Calculated properties

A rhodium dopant on a hafnium site (Rh_Hf) in monoclinic hafnia [#14] (net spin 2 μB at charge +1 and 1 μB at charge 0) was studied in HSE06 hybrid DFT (remark: the spin is unsure; the host also self-traps holes; such barriers missed their lab check, and real ones can be far lower), where its classical capture barrier from the configuration-coordinate curves (hole capture at charge 0) equals 0.01 eV and its Marcus capture barrier (hole capture at charge 0) equals 0.00 eV.
Within r2SCAN-D4/SMD//B3LYP-D4, the aqueous cleavage of the Si-Si bond of Si(SiH3)(PH2)(OH)-SiH3 (a cluster model of silicon with phosphorus) by water (3 further explicit waters, in pure water, associative path) (remark: this method missed its lab check; in ωB97M-V/SMD it lies below a neighboring minimum, so is no barrier from that side) is found to have a Gibbs energy of the first transition state relative to the separated reactants (Si-O forms and 2 H transfers, 25 °C) of 81.6 kJ/mol.